When a two-dimensional (2D) nanosheet of cerium tritelluride (strained -1% along both in-plane axes) is calculated with DFT (LDA) (remark: doubtful), the DOS near EF (about ±0.2 eV) is 1.608 states/eV per atom and the spin polarization near the Fermi level is 79.78 %.
When MnP-type nickel monosilicide (uniaxial strain ∥ [001]: +1.2%) is calculated with DFT (PBEsol), the DOS near EF (about ±0.2 eV) is 0.302 states/eV per atom.
When Zn₃Cd₃C₂Se₂ (space group Cmm2) is calculated with DFT (LDA) (remark: doubtful), the DOS near EF (about ±0.2 eV) is 0.065 states/eV per atom.
We ran DFT (PBE) on B2 CoFe (space group Pm3̄m) and found that its DOS near EF (about ±0.2 eV) is 0.592 states/eV per atom, its ⟨vF⟩ is 4.477 10⁵ m/s, its spin polarization near the Fermi level is -49.38 % and its largest local spin magnetic moment μ_spin is 2.821 μ_B. Experiment gives it an ordered moment of 2.9 μB (for Fe, ordered alloy, neutron diffraction and magnetometer).
We ran DFT (LDA) on K2InCoF6 (space group Fm-3m) and found that its DOS near EF (about ±0.2 eV) is 0.885 states/eV per atom, its spin polarization near the Fermi level is -92.71 % and its largest local spin magnetic moment μ_spin is 2.417 μ_B.
When PdCoSbAs (space group Pmm2) (+1.2% isotropic strain within the (001) plane) is calculated with DFT (PBEsol) (remark: doubtful: the k-mesh, or the interpolation on it, may be too coarse), the DOS near EF (about ±0.2 eV) is 0.581 states/eV per atom.
We ran DFT (PBE) on Al₂CuAg₂ (space group Immm) (-0.5% isotropic strain within the (001) plane) and found that its DOS near EF (about ±0.2 eV) is 0.295 states/eV per atom, its E(ε) − E(0) is 0.487 meV per atom and its mean in-plane stress (negative in compression) is -0.857 GPa.
When Cd2FeClBr5 (space group P3m1) (on the lattice of Mg2FeClBr5) is calculated with DFT (r2SCAN), the DOS near EF (about ±0.2 eV) is 0.314 states/eV per atom, the spin polarization near the Fermi level is -100 % and the largest local spin magnetic moment μ_spin is 3.595 μ_B.